Calculations on Ti2PbSrO6 (space group I4mm) with r²SCANh yield a theoretical lowest direct bandgap of 3.327 eV. With HSE06@PBE, we obtain for Ca3GeS (space group Imma) (-1.5% uniaxial strain along [010]) a theoretical lowest direct bandgap of 1.175 eV. Calculations on SrAgNiAs2 (space group I-4m2) (+2% biaxial strain in the (001) plane, other dimensions held) with MACE-MPA-0 (machine-learned potential) (remark: without LO-TO splitting) yield a highest phonon wavenumber at q = 0 (without LO–TO splitting) of 172 cm-1. With PET-OMat-S (machine-learned potential), we obtain for Sn2CuAg5 (space group Pm) a volume per atom of 18.7 Å³/atom. Calculations on SnKAs (space group P6_3mc) with GGA-PBEsol yield a Voigt–Reuss–Hill shear modulus of 16.81 GPa, a polycrystalline Young's modulus (Hill) of 41.86 GPa, a C11 of 56.16 GPa, a C12 of 17.91 GPa and a C13 of 15.69 GPa. With GGA-PBEsol, we obtain for AlScYN3 (space group C2/m) (remark: doubtful: it includes the strain energy of another functional's geometry) a formation energy per atom of -1.58 eV atom⁻¹. With PBE+D3(BJ), we obtain for In4Se3S (space group P3m1) (remark: without LO-TO splitting) a highest phonon wavenumber at q = 0 (without LO–TO splitting) of 260 cm-1. Calculations on Hf3Ti5N8 (space group P2/m) (+3% biaxial strain in the (001) plane) with GGA-PBEsol yield a theoretical VBM–CBM gap of 0.00 eV. Calculations on Ti2AgCu3Al2 (space group Pm) with GGA-PBE yield a minimum first-shell coordination distance d_min of Cu of 2.485 Å and a distance from Cu to its farthest first-shell neighbor of 3.085 Å. With r2SCAN meta-GGA, we obtain for TiNbI8 (space group C2) a highest spin moment of any atom of 0.791 μ_B. Calculations on Al5NP4 (space group Imm2) with PBE+D3 (remark: without LO-TO splitting) yield a highest phonon wavenumber at q = 0 (without LO–TO splitting) of 637 cm-1. Calculations on Bi2Ag4Ca (space group R-3m) with GGA-PBE yield a cell length a of 4.860 Å, a cell parameter along the c axis of 24.47 Å, a mass density of 8.855 g/cm^3 and a mean distance to the closest neighbouring atom of 2.990 Å.